## CoAl (P2/m)
PBE results
smallest separation between any cobalt atom and another atom: 2.435 Å